First-principles data

DFT (r2SCAN) gives an In atom (with a share of the trapped electrons; neighbours O at 2.28 and 2.30 Å; nearest metal Zn at 3.39 Å; 3.65 Å from the defect) at an O vacancy holding one H (charge -1; as H on metal; the missing O was bonded to 2 In and 1 Ga; nearest metals Ga at 1.6 Å, In at 2.3 Å, Ga at 3.3 Å, In at 3.6 Å and In at 3.7 Å) in a-InGaZnO4 (low density, 4.75 g/cc) (remark: not checked against measurements; a learned potential made the glass; metals trap two of the electrons, and in HSE06 such forms are almost never as stable as charge +1; without the cell's charged background, about 0.2 eV higher per unit of positive charge; with the core hole its sign may differ) an initial-state In 1s binding-energy shift (relative to its element's mean in the defect-free film) of 0.12 eV and an initial-state In 1s binding-energy shift (relative to the same atom without the defect) of -0.38 eV.